First-principles data

crystal & symmetry & theory & remark & result & lab value \\
\hline
In2V2Te5 & P-3m1 & r2SCAN+rVV10 & the magnetic order is undecided & largest atomic moment 2.59 μB; magnetisation 0.00 T; size of the spin polarisation at Fermi level 9 %; lead of parallel spins over the best other order -100 meV per magnetic atom & - \\
KV(HPO$_{3}$)$_{2}$ & Cmc2$_{1}$ & r2SCAN+U & - & bulk modulus 55 GPa & - \\
NbRuWTe$_{6}$ & Pmn2$_{1}$ & r2SCAN+rVV10 & - & density 8.15 g/cm³; energy above competing phases 55 meV/atom; cohesive energy 4.40 eV/atom; states at Fermi level 0.38 per eV per atom & - \\
FeSc$_{3}$O$_{6}$ & Ibca & r2SCAN+U & - & volume 12 Å³/atom & - \\
La$_{5}$Ti$_{4}$OsO$_{18}$ & R3 & r2SCAN+U & - & density 6.47 g/cm³ & - \\
MgZrSe$_{3}$ & Fddd & r2SCAN+rVV10 & - & magnetic moment 0.0 μB/atom & - \\
TeSeO$_{4}$ (010) surface & Ima2 & r2SCAN meta-GGA & - & surface energy 0.4 J/m2 & - \\
CuNbCO$_{5}$ & C2/m & r2SCAN+rVV10 & - & computed band gap 0.9 eV & - \\
TiTaO$_{4}$ & P-1 & r2SCAN+U & - & largest atomic moment 0.69 μB; magnetisation 0.00 T; lead of parallel spins over the best other order -2 meV per magnetic atom & - \\
Mg$_{4}$BeSi$_{5}$F$_{30}$ & P1 & G₀W₀@r2SCAN & - & computed excess of the least direct gap over the band gap by G0W0, before the exciton 0.00 eV & - \\
Ti$_{21}$W$_{28}$C$_{34}$ & R3 & r2SCAN meta-GGA & - & bulk modulus 302 GPa & - \\
KBiS & R-3m & optB86b-vdW & - & formation energy -0.6 eV/atom & - \\
MnSi$_{2}$ & C2/m & r2SCAN meta-GGA & - & formation energy -0.2 eV/atom & - \\
perovskite YTiO$_{3}$ & Pnma & r2SCAN+U & - & density 5.28 g/cm³; energy above competing phases -42 meV/atom & - \\
Cr2SnSe5 & P21/m & r2SCAN+rVV10 & - & density 5.74 g/cm³; energy above competing phases 35 meV/atom; cohesive energy 3.71 eV/atom; states at Fermi level 0.18 per eV per atom & - \\
Mn$_{2}$SnSiO$_{6}$ & P-1 & r2SCAN+U+rVV10 & - & formation energy -2.3 eV/atom & - \\
Sc4B & Cmcm & r2SCAN meta-GGA & - & magnetic moment 0.0 μB/atom & - \\
Pb$_{7}$C$_{2}$ & P2$_{1}$/m & r2SCAN meta-GGA & - & density 9.83 g/cm³; energy above competing phases 45 meV/atom; cohesive energy 3.84 eV/atom; states at Fermi level 0.40 per eV per atom & - \\
Ta$_{3}$O$_{4}$N & P-6c2 & r2SCAN meta-GGA & - & density 10.85 g/cm³; energy above competing phases 50 meV/atom; cohesive energy 7.47 eV/atom; states at Fermi level 0.01 per eV per atom & - \\
Mg$_{2}$SiO$_{4}$ & Fd-3m & r2SCAN meta-GGA & - & computed least direct gap 5.96 eV & Mg2SiO4 (forsterite, Pnma): band gap 8.7 eV (300 K, normal-incidence specular reflectance) \\
Al$_{2}$SnO$_{5}$ & P-1 & r2SCAN+rVV10 & - & density 4.89 g/cm³; energy above competing phases 96 meV/atom; cohesive energy 5.89 eV/atom & - \\
HfPt6In & Fm-3m & r2SCAN meta-GGA & - & magnetic moment 0.0 μB/atom & - \\
Ag$_{2}$HfO$_{3}$ & P2$_{1}$2$_{1}$2$_{1}$ & r2SCAN meta-GGA & - & volume 15 Å³/atom & - \\
Cr2MnGe & P4/nmm & r2SCAN meta-GGA & - & largest atomic moment 3.98 μB; magnetisation 0.28 T; size of the spin polarisation at Fermi level 12 % & - \\
CoNiIn$_{3}$ & C222 & DFT-LDA & - & formation energy -0.1 eV/atom & - \\
AlVBO$_{4}$ & P4$_{1}$22 & r2SCAN+U & - & bulk modulus 256 GPa & - \\
Ca2CrOsO6 & P21/c & r2SCAN+U & - & largest atomic moment 2.30 μB; magnetisation 0.00 T; lead of parallel spins over the best other order -144 meV per magnetic atom & - \\
Ca$_{2}$SnS$_{4}$ & Cm & DD-r2SCANH with spin-orbit coupling & - & excess of the least direct gap over the band gap by DD-r2SCANH 0.28 eV & - \\
AuSe3 & P-1 & r2SCAN+rVV10 & - & volume 24 Å³/atom & - \\
TiNbF$_{6}$ & P-1 & r2SCAN+U & - & shear modulus 17 GPa; Young's modulus 30 GPa & - \\
BiHg$_{3}$SeS$_{3}$Br & P6$_{3}$mc & r2SCAN+rVV10 & - & shear modulus 15 GPa; Young's modulus 40 GPa & - \\
LaFe$_{4}$Si$_{2}$ & P4$_{2}$/mnm & r2SCAN meta-GGA & - & largest atomic moment 2.67 μB; magnetisation 1.05 T; size of the spin polarisation at Fermi level 32 %; lead of parallel spins over the best other order 30 meV per magnetic atom & - \\